| Compound | Space group | System | Method | Remark | Result |
|---|---|---|---|---|---|
| NiSi | Pnma | randomly placed Zn atoms on Si sites, 12.0 per 100 lattice sites, or 24% of the Si sites | PBEsol | a cell changed shape, which a film might not allow | root-mean-square displacement of atoms from their ideal lattice positions 0.14 Å; peak principal strain w.r.t. the perfect crystal of equal volume, any cell, error up to 2 percentage points 8.8 % |
| TiSi2 | Fddd | randomly placed Re atoms on Ti sites, 11.9 per 100 lattice sites, or 36% of the Ti sites | PBEsol | - | root-mean-square displacement of atoms from their ideal lattice positions 0.04 Å; peak principal strain w.r.t. the perfect crystal of equal volume, any cell, error up to 2 percentage points 1.8 % |
| Al₂Ti | Cmmm | antisite disorder, long-range order parameter -0.01, where 1 is ordered and 0 random, begun with parallel moments | PBEsol | relaxed without spin | root-mean-square displacement of atoms from their ideal lattice positions 0.12 Å; peak principal strain w.r.t. the perfect crystal of equal volume, any cell, error up to 2 percentage points 2.6 % |
| Ni₂Si | Pnma | randomly placed interstitial C atoms, 6.2 per 100 lattice sites | PBEsol | - | root-mean-square displacement of atoms from their ideal lattice positions 0.12 Å; peak principal strain w.r.t. the perfect crystal of equal volume, any cell, error up to 2 percentage points 1.0 %; average CN (interstitial–Si) 2; average CN (interstitial–Ni) 4 |
| Co | P6₃/mmc | randomly placed interstitial B atoms, 3.1 per 100 lattice sites, begun with parallel moments | PBEsol | - | root-mean-square displacement of atoms from their ideal lattice positions 0.07 Å; peak principal strain w.r.t. the perfect crystal of equal volume, any cell, error up to 2 percentage points 0.3 %; average CN (interstitial–Co) 6 |